RbLuS₂O₈ (P2/c), mobile holes (h⁺) by HSE06+SOC (remark: The holes are so heavy that they may hop rather than move in bands, which the calculation assumes) → thermopower at 900 K for a doping level of 1e+18 cm⁻³ 879 uV/K, thermopower at 900 K for a doping level of 1e+19 cm⁻³ 681 uV/K, thermopower at 900 K for a doping level of 1e+20 cm⁻³ 482 uV/K, thermopower at 900 K for a doping level of 1e+21 cm⁻³ 284 uV/K
indium oxyfluoride (Fddd), electrons in the conduction band by r2SCAN+SOC → thermopower at 900 K for a doping level of 1e+18 cm⁻³ -467 uV/K, thermopower at 900 K for a doping level of 1e+19 cm⁻³ -273 uV/K, thermopower at 900 K for a doping level of 1e+20 cm⁻³ -108 uV/K
In₂Pd₂O₇ pyrochlore, electrons in the conduction band by r2SCAN+SOC (remark: The electrons are so heavy that they may hop rather than move in bands, which the calculation assumes) → thermopower at 900 K for a doping level of 1e+18 cm⁻³ -895 uV/K, thermopower at 900 K for a doping level of 1e+19 cm⁻³ -697 uV/K, thermopower at 900 K for a doping level of 1e+20 cm⁻³ -498 uV/K, thermopower at 900 K for a doping level of 1e+21 cm⁻³ -300 uV/K
CsSr2Nb3O10 (P4/mmm), electrons by r2SCAN+SOC → thermopower at 900 K for a doping level of 1e+18 cm⁻³ -530 uV/K, thermopower at 900 K for a doping level of 1e+19 cm⁻³ -331 uV/K, thermopower at 900 K for a doping level of 1e+20 cm⁻³ -138 uV/K
SZO (Cmcm), mobile holes (h⁺) by r2SCAN+SOC → thermopower at 900 K for a doping level of 1e+18 cm⁻³ 871 uV/K, thermopower at 900 K for a doping level of 1e+19 cm⁻³ 672 uV/K, thermopower at 900 K for a doping level of 1e+20 cm⁻³ 474 uV/K, thermopower at 900 K for a doping level of 1e+21 cm⁻³ 281 uV/K
Li5AlS4 (P21/m), electrons by HSE06+SOC → thermopower at 900 K for a doping level of 1e+18 cm⁻³ -642 uV/K, thermopower at 900 K for a doping level of 1e+19 cm⁻³ -445 uV/K, thermopower at 900 K for a doping level of 1e+20 cm⁻³ -258 uV/K, thermopower at 900 K for a doping level of 1e+21 cm⁻³ -104 uV/K
L12 yttrium trialuminide, mobile holes (h⁺) by HSE06+SOC → thermopower at 900 K for a doping level of 1e+18 cm⁻³ 0 uV/K, thermopower at 900 K for a doping level of 1e+19 cm⁻³ 0 uV/K, thermopower at 900 K for a doping level of 1e+20 cm⁻³ 0 uV/K, thermopower at 900 K for a doping level of 1e+21 cm⁻³ -1 uV/K
layered perovskite Ti₃Ag₂La₂O₁₀, electrons in the conduction band by HSE06+SOC → thermopower at 900 K for a doping level of 1e+18 cm⁻³ -566 uV/K, thermopower at 900 K for a doping level of 1e+19 cm⁻³ -367 uV/K, thermopower at 900 K for a doping level of 1e+20 cm⁻³ -174 uV/K, thermopower at 900 K for a doping level of 1e+21 cm⁻³ -83 uV/K
Bi₂YO₄F (P4/mmm), mobile holes (h⁺) by HSE06+SOC → thermopower at 900 K for a doping level of 1e+18 cm⁻³ 774 uV/K, thermopower at 900 K for a doping level of 1e+19 cm⁻³ 576 uV/K, thermopower at 900 K for a doping level of 1e+20 cm⁻³ 377 uV/K, thermopower at 900 K for a doping level of 1e+21 cm⁻³ 180 uV/K
Ca₃Ge₂As₄ (P2₁/c), mobile holes (h⁺) by r2SCAN+SOC (remark: The undoped crystal's own electrons and holes change the coefficient by 10 μV/K or more up to 10¹⁸ per cm³ at 900 K, and the second set's often at heavier doping and lower temperature too. Those values hang on the gap, and on giving electrons and holes the same relaxation time. r2SCAN usually makes a gap too narrow. In the DFT code and without spin-orbit coupling, HSE06 gives these bands a gap of 1.22 eV) → thermopower at 900 K for a doping level of 1e+18 cm⁻³ 359 uV/K, thermopower at 900 K for a doping level of 1e+19 cm⁻³ 386 uV/K, thermopower at 900 K for a doping level of 1e+20 cm⁻³ 206 uV/K, thermopower at 900 K for a doping level of 1e+21 cm⁻³ 89 uV/K
rhombohedral LaAlO3 (R-3c), electrons by HSE06+SOC → thermopower at 900 K for a doping level of 1e+18 cm⁻³ -624 uV/K, thermopower at 900 K for a doping level of 1e+19 cm⁻³ -426 uV/K, thermopower at 900 K for a doping level of 1e+20 cm⁻³ -234 uV/K, thermopower at 900 K for a doping level of 1e+21 cm⁻³ -79 uV/K
tetragonal YOF (P4/nmm), electrons by r2SCAN+SOC → thermopower at 900 K for a doping level of 1e+18 cm⁻³ -806 uV/K, thermopower at 900 K for a doping level of 1e+19 cm⁻³ -608 uV/K, thermopower at 900 K for a doping level of 1e+20 cm⁻³ -412 uV/K, thermopower at 900 K for a doping level of 1e+21 cm⁻³ -228 uV/K
willemite (zinc silicate), electrons in the conduction band by HSE06+SOC → thermopower at 900 K for a doping level of 1e+18 cm⁻³ -518 uV/K, thermopower at 900 K for a doping level of 1e+19 cm⁻³ -322 uV/K, thermopower at 900 K for a doping level of 1e+20 cm⁻³ -143 uV/K
SnGaAgTe₄ (I4̄), electrons in the conduction band by r2SCAN+SOC (remark: The undoped crystal's own electrons and holes change the coefficient by 10 μV/K or more up to 10¹⁹ per cm³ at 900 K, and the second set's often at heavier doping and lower temperature too. Those values hang on the gap, and on giving electrons and holes the same relaxation time. r2SCAN usually makes a gap too narrow. HSE06 gives these bands a gap of 0.96 eV) → thermopower at 900 K for a doping level of 1e+18 cm⁻³ -198 uV/K, thermopower at 900 K for a doping level of 1e+19 cm⁻³ -372 uV/K, thermopower at 900 K for a doping level of 1e+20 cm⁻³ -216 uV/K, thermopower at 900 K for a doping level of 1e+21 cm⁻³ -101 uV/K
RbTlO2 (R-3m), electrons by r2SCAN+SOC → thermopower at 900 K for a doping level of 1e+18 cm⁻³ -489 uV/K, thermopower at 900 K for a doping level of 1e+19 cm⁻³ -295 uV/K, thermopower at 900 K for a doping level of 1e+20 cm⁻³ -125 uV/K
Heusler Ru2TiSn (Fm-3m), electrons by HSE06+SOC → thermopower at 900 K for a doping level of 1e+18 cm⁻³ 232 uV/K, thermopower at 900 K for a doping level of 1e+19 cm⁻³ -91 uV/K, thermopower at 900 K for a doping level of 1e+20 cm⁻³ -426 uV/K, thermopower at 900 K for a doping level of 1e+21 cm⁻³ -244 uV/K